First-principles data

Co4PtRh3 in R3m, No. 160 by MACE-MPA-0 (machine-learned potential) (remark: without LO-TO splitting) -> highest-frequency Γ mode without LO–TO splitting 253 cm^-1
NbRuCo4 in F-43m, No. 216 by PBEsol (remark: without LO-TO splitting) -> highest-frequency Γ mode without LO–TO splitting 395 cm^-1
Mn3Si in Pm-3n, No. 223 by PBEsol (remark: without LO-TO splitting) -> highest-frequency Γ mode without LO–TO splitting 404 cm^-1
B2 WMo by r2SCAN (remark: without LO-TO splitting) -> highest-frequency Γ mode without LO–TO splitting 188 cm^-1
TiMoInC in P63mc by PBEsol (remark: without LO-TO splitting) -> highest-frequency Γ mode without LO–TO splitting 678 cm^-1
Sc3InGa2N6 in Amm2 by PET-MAD-S 1.6 (machine-learned potential) (remark: without LO-TO splitting) -> highest-frequency Γ mode without LO–TO splitting 640 cm^-1
Cu2CdZrTe4 in Aem2, No. 39 by PET-MAD-S 1.6 (machine-learned potential) (remark: without LO-TO splitting) -> highest-frequency Γ mode without LO–TO splitting 225 cm^-1
TiCr2Co9 in P4/mmm, No. 123 by MACE-MPA-0 (machine-learned potential) (remark: without LO-TO splitting) -> highest-frequency Γ mode without LO–TO splitting 261 cm^-1
KTl2TaSe4 in I-42m, No. 121 by PBEsol (remark: without LO-TO splitting) -> highest-frequency Γ mode without LO–TO splitting 272 cm^-1
CsY5S8 in C2/m by MACE-MPA-0 (machine-learned potential) (remark: without LO-TO splitting) -> highest-frequency Γ mode without LO–TO splitting 325 cm^-1
Ba3SrTi4O10 in I4/mmm, No. 139 by r2SCAN (remark: without LO-TO splitting) -> highest-frequency Γ mode without LO–TO splitting 649 cm^-1
CaCoAuSi2 in I-4m2, No. 119 by HSE06 (remark: without LO-TO splitting) -> highest-frequency Γ mode without LO–TO splitting 407 cm^-1
ZrHf4Co in P4/mmm, No. 123 by SevenNet-l3i5 (machine-learned potential) (remark: without LO-TO splitting) -> highest-frequency Γ mode without LO–TO splitting 165 cm^-1
La4SiGe3 in Cm, No. 8 by SevenNet-l3i5 (machine-learned potential) (remark: without LO-TO splitting) -> highest-frequency Γ mode without LO–TO splitting 206 cm^-1
La2TaNbN4O2 in Pm, No. 6 by PBEsol (remark: without LO-TO splitting) -> highest-frequency Γ mode without LO–TO splitting 891 cm^-1
Pt3CuSi6 in R-3m, No. 166 by MACE-MPA-0 (machine-learned potential) (remark: without LO-TO splitting) -> highest-frequency Γ mode without LO–TO splitting 307 cm^-1
HfMnPd6 in P4/mmm, No. 123 by PET-OMat-S (machine-learned potential) (remark: without LO-TO splitting) -> highest-frequency Γ mode without LO–TO splitting 195 cm^-1
LaClAt2 in R3m, No. 160 by PET-MAD-S 1.6+D3(BJ) (machine-learned potential) (remark: without LO-TO splitting) -> highest-frequency Γ mode without LO–TO splitting 264 cm^-1
Rb3NbTe4 in I-43m, No. 217 by BEEF-vdW (remark: without LO-TO splitting) -> highest-frequency Γ mode without LO–TO splitting 237 cm^-1
Cd8Al in I4/mmm, No. 139 by PBEsol (remark: without LO-TO splitting) -> highest-frequency Γ mode without LO–TO splitting 160 cm^-1
B2 AgSc in Pm-3m, No. 221, biaxial ε_∥ = +1%, (001) plane by PBEsol (remark: without LO-TO splitting) -> highest-frequency Γ mode without LO–TO splitting 166 cm^-1
CuIrNiAl in Pmmm by HSE06 (remark: without LO-TO splitting) -> highest-frequency Γ mode without LO–TO splitting 366 cm^-1
Hg3SeTe2 in I-4m2, No. 119 by PBEsol (remark: without LO-TO splitting) -> highest-frequency Γ mode without LO–TO splitting 149 cm^-1
Hg8SeTe7 in Fmm2, No. 42 by Stillinger-Weber (force field) (remark: without LO-TO splitting) -> highest-frequency Γ mode without LO–TO splitting 198 cm^-1